NbCrCa2O6 (P2_1/c) was studied in r2SCAN+U, where its magnetic moment equals 0.0 μ_B/atom. Al4B6O15 (R3) was studied in hybrid DFT (HSE06), where its computed band gap E_g equals 7.8 eV. Within r2SCAN+rVV10, the (113) surface of Al5InSb6 (Cm) is found to have an E_surf of 0.7 J m-2. V5CN4 (P-6m2) was studied in DFT (r2SCAN), where its volume per atom equals 9 Å^3/atom.